Sc4Te7Se (Cm) | PET-OMat-S (machine-learned potential) | Voigt–Reuss–Hill shear modulus 23.49 GPa | VRH Young's modulus 60.75 GPa | frequency of the highest optical mode at Γ in the computed cell 229.5 cm-1 | ΔE_mix vs. Immm ScTe2 and Immm ScSe2 8.569 meV/atom | polycrystalline Poisson's ratio ν (Hill average) 0.293 | polycrystalline longitudinal sound velocity 3.662 km/s